Q: What does r2SCAN+rVV10 give for a Si_2O≡Si• defect near the interface of the Al-doped HfO₂/SiO₂/Si(001) stack (0.4 Å into the Si from interface 4, the lower (001) face of Si against SiO2, total charge 0, reaction: Si• + H2 → Si-H + H) (remark: one path at one site in one model; the released atom ends up bonded, not free; an end point may not be fully relaxed; the path dips below its start; the reactants have a lower arrangement; the same calculation in HSE06 missed its lab check)?
A: The reaction energy (final less initial state) is -0.11 eV.